Simulation summary

| Crystal | Space group | Case | Theory | Remark | Result |
|---|---|---|---|---|---|
| rhombohedral LaAlO3 | R-3c | F on O's site next to Mg on Al's site, in its lowest form at each charge | HSE06 hybrid DFT | rough, as the host's stress is far from linear; not checked against measurements | pressure coefficient of ε(+2/+1) − EV -9 meV/GPa; pressure coefficient of the (+2/+1) transition level relative to the conduction band, as depth below the CBM 0 meV/GPa |
| alpha-quartz SiO₂ | - | Oᵢ-Zr(Si) pair, lowest-energy structure taken separately for each charge | DD-r2SCAN | depends on the cell's size; not checked against measurements | pressure coefficient of ε(-1/-2) − EV 48 meV/GPa; pressure coefficient of the (-1/-2) transition level relative to the conduction band, as depth below the CBM 81 meV/GPa |
| rocksalt MgO | - | N(O)-Li(Mg) pair, lowest-energy structure taken separately for each charge | HSE06 hybrid DFT | an unsure charge correction; not checked against measurements | pressure coefficient of ε(+3/0) − EV -27 meV/GPa; pressure coefficient of the (+3/0) transition level relative to the conduction band, as depth below the CBM 91 meV/GPa |